Within HSE06 on r²SCAN geometries, SiC (polytype 3C, space group F-43m, dopant Te, C-site dopant occupancy 3.12%, concentration 1.5×10²¹ cm⁻³) (periodic array of neutral dopants, at the undoped r2SCAN lattice, no spin-orbit coupling) (remark: this method missed its lab check) is found to have a calculated carrier-induced bandgap shift at matched electron density (undoped host, uniform neutralising background) of -0.103 eV, an electron optical effective mass (undoped host, same electron concentration, jellium background) of 0.393 m₀ and an unscreened plasma frequency of the undoped host with the same number of electrons in a jellium background of 3.25 eV.

Within LAK on r²SCAN geometries, SiC (polytype 3C, space group F-43m, dopant Bi, C-site dopant occupancy 6.25%, concentration 3.0×10²¹ cm⁻³) (periodic array of neutral dopants, at the undoped r2SCAN lattice, no spin-orbit coupling) (remark: the same calculation in HSE06 missed its lab check) is found to have a calculated carrier-induced bandgap shift at matched electron density (undoped host, uniform neutralising background) of -0.103 eV, an electron optical effective mass (undoped host, same electron concentration, jellium background) of 0.414 m₀ and an unscreened plasma frequency of the undoped host with the same number of electrons in a jellium background of 3.17 eV.